Simulation summary

LaYO₃ (lanthanum yttriate) [No. 194] was studied in HSE06, where its density equals 5.518 g/cm³, its mean distance to the nearest neighbour equals 2.258 Å, its lattice constant a equals 3.842 Å, its lattice constant c equals 12.99 Å and its mean distance from the Y site to its 5 nearest neighbours equals 2.213 Å.

Ta₅Ge [No. 65] was studied in HSE06, where its formation energy equals -0.17 eV per atom.